Computed values

Within r2SCAN+rVV10, tetragonal Rb4Cu4Br11 [P4/mmm, No. 123] is found to have an atomic volume of 28 Å³/atom.
tetragonal boron oxyfluoride (BOF) [P4_2/m, No. 84] was studied in r2SCAN+rVV10, where its atomic volume equals 9 Å³/atom.
orthorhombic RbBaI3 [Pnma, No. 62] was studied in HSE06, where its theoretical band gap equals 4.6 eV.
Li2Cr3SnO8 [R-3m] was studied in r²SCAN (remark: the magnetic order is undecided), where its magnetic moment equals 0.0 μ_B/atom.
tetragonal Rb2FeCl6 [I4/mmm, No. 139] was studied in PBE, where its ρ equals 2.82 g/cm3, its E_hull (compound itself excluded from the hull) equals 36 meV atom⁻¹, its cohesive energy equals 2.96 eV atom⁻¹ and its density of states at the Fermi energy equals 0.44 per eV per atom.
Within HSE06, tetragonal Mg4Mn2TiO8 [I4/mmm, No. 139] is found to have a formation energy from the elements of -2.6 eV atom⁻¹.
Within r2SCAN linear response, mean field, rhombohedral AgBiCr2O6 [R3, No. 146] (transition: Curie) is found to have a TC^MFA (linear response) of 436 K.
monoclinic K2Mn5O10 [C2/m, No. 12] was studied in r²SCAN, where its ρ equals 4.43 g/cm3, its E_hull (compound itself excluded from the hull) equals 5 meV atom⁻¹ and its cohesive energy equals 4.80 eV atom⁻¹.
Within r²SCAN, GeSiP2 [R3m] is found to have a theoretical band gap of 0.8 eV.
Within r2SCAN+rVV10, monoclinic RbBiSiS4 [P2_1/c, No. 14] is found to have a formation energy from the elements of -0.9 eV atom⁻¹.
orthorhombic lithium trifluoroberyllate (LiBeF3) [Pnma, No. 62] was studied in r²SCAN, where its magnetic moment equals 0.0 μ_B/atom.
Within HSE06, Li2MnTeO6 [P-31c] is found to have a theoretical band gap of 4.5 eV.
trigonal RhSCl [P-3m1, No. 164] was studied in HSE06, where its theoretical band gap equals 1.6 eV.
rhombohedral BaPoO3 [R-3c, No. 167] was studied in r²SCAN, where its atomic volume equals 17 Å³/atom.
Within r2SCAN+rVV10, monoclinic AgAuS [C2/m, No. 12] is found to have a formation energy from the elements of -0.1 eV atom⁻¹.
trigonal Zr6TiMo9Si2 [P-3m1, No. 164] was studied in PBE, where its theoretical band gap equals 0.0 eV.